Computed values

PBEsol ΔSCF on r2SCAN+rVV10 geometries gives an F atom (bonded to 2 Cu of the surface; F-surface Cu 2.01 Å) of reacted SF6 (split into F3S (with no bond to the surface) and 3 × F (on Cu)) on clean Cu(100) (coverage 0.99 × 10¹⁴ cm⁻²) (remark: its lab check passed, but had no case like this; other products may be lower) a core-level F 1s binding energy (from the Fermi level, calibrated to one measured line) of 683.10 eV.
HSE06 predicts that the B_Ga-Fe_Ga complex in α-gallium(III) nitride (-1 charge state, S = 2, near-C1 symmetry) has a net spin on all the B atoms of 0.00 electrons, a net spin on all the Fe atoms of 3.65 electrons, a net spin on all the Ga atoms of 0.07 electrons and a net spin on all the N atoms of 0.28 electrons.
r2SCAN+rVV10 gives the reaction Si-O + H2S → Si-SH + H-O of one molecule with one Si-O bond in SiOCN glass (H atomic fraction 11%, model stoichiometry Si40O40N18C10H14) (molecule in place ahead of cleavage of one typical 1.62 Å bond, between the attacked Si center with 3 O and 1 N ligands and a leaving O shared by 2 Si at an angle of 120 degrees) (remark: the glass is a bond-switching model) a distance from the attacked Si to the leaving O of 1.62 Å, a distance from the attacked Si to the molecule's S of 4.47 Å, a distance from the molecule's S to the transferred H of 1.35 Å and a distance from the leaving O to the transferred H of 3.92 Å.
optB88-vdW//rev-vdW-DF2 gives the decomposition of chemisorbed or physisorbed SiI2 to surface-bound SiI and I on Si/Ti-terminated Ti5Si3(0001) (remark: the same calculation in rev-vdW-DF2 missed its lab check; the program warned about an electronic state; further bonds break past the saddle) an activation barrier from the adsorbed reactant of 0.97 eV and an energy of the transition state relative to the gas-phase reactant of -2.91 eV.
r2SCAN ΔSCF on r2SCAN+rVV10 geometries gives a Sn atom (in C6H18N3Sn; bonded to 3 N, and to 2 Al of the surface) of reacted Sn(NMe2)4 (split into C6H18N3Sn (on Al) and C2H6N (on Al)) on bare Al(111) (coverage 0.91 per nm²) (remark: its lab check passed, but had no case like this; its calibration, in a metal, may not carry over; other products may be lower) a core-level Sn 3d5/2 binding energy (from the Fermi level, calibrated to one measured line) of 485.00 eV.
ωB97X-D3(BJ) gives the gas-phase addition Ta((CH3)3CN)(N(CH3)2)3 + SiH2Cl2 → Ta(SiH2ClNC(CH3)3)(N(CH3)2)3Cl a transition-state entropy at 298 K and 1 bar (relative to the separated reactants, singlet path, step 2 of 2) of -215.2 J/(mol K) and a zero-point contribution to the transition-state enthalpy (relative to the separated reactants, singlet path, step 2 of 2) of 10.5 kJ/mol.
RPBE//rev-vdW-DF2 predicts that the reaction Ru(dmbd)(CO)3* → Ru(dmbd)(CO)2* + CO* on Al-terminated RuAl(100) precovered with 1.2 dmbd per nm² (1.61 nm² cell, dmbd: 2,3-dimethylbutadiene) (remark: the barrier may be far too high, as the path may not begin at the reactant's lowest pose; the saddle has no imaginary mode on a rigid slab; any barrier to entering the layer is left out) has an energy of the transition state relative to the gas-phase reactant of 1.83 eV.
rev-vdW-DF2 gives Mg4 adsorbed on clean wurtzite ZnO(10-10) (putative global minimum, unreacted with the surface) (remark: the same calculation in r2SCAN+rVV10 missed its lab check; a larger cell may hold a lower, longer shape; rests on an intact structure that is metastable against reacting with the surface; the flat form isn't level) an energy to detach one atom as an isolated adatom of -0.61 eV.
r2SCAN-D4/SMD//B3LYP-D4 with no outer waters predicts that the aqueous conversion of [Ga(C8H4O4)(H2O)4]⁺ (octahedral, singlet, ligand bound by 2 carboxyl O) to [Ga(C8H5O4)(OH)(H2O)3]⁺ (trigonal bipyramidal, singlet, ligand bound by 1 carboxyl O, protonated at carboxyl O) (balanced by liquid water; ligand, in any protonation state: phthalate) (remark: not checked against measurements) has a standard Gibbs energy change at 25 °C of 8.8 kJ/mol.
r2SCAN predicts that the B_N-Va_N complex in hexagonal boron nitride (at the measured lattice, charge +1, atom: N with 3 B at 1.37 to 1.49 Å, 2.5 Å from the defect) (remark: leaves out electrons in basins with no nucleus) has a Bader charge of N (ground state) of -2.22 e and a change in the Bader charge of N (from the perfect crystal) of 0.00 e.
RPBE//rev-vdW-DF2 predicts that the reaction HCOOH* → HCO* + OH* on Rh(211) precovered with 1.7 hfac per nm² (1.78 nm² cell, hfac: hexafluoroacetylacetonate) (remark: the layer has a lower arrangement that the search missed; the search may have missed a lower arrangement of the layer; any barrier to entering the layer is left out) has an energy of the transition state relative to the gas-phase reactant of 0.67 eV.
optB88-vdW//rev-vdW-DF2 predicts that the reaction chd* → cyclo[CH2CHCHCHCHCH]* + H* on Mo(110) precovered with 10.7 CO per nm² (1.12 nm² cell, chd: 1,3-cyclohexadiene) (remark: the same calculation in rev-vdW-DF2 missed its lab check on clean surfaces' barriers; any barrier to entering the layer is left out) has an energy of the transition state relative to the gas-phase reactant of 0.43 eV.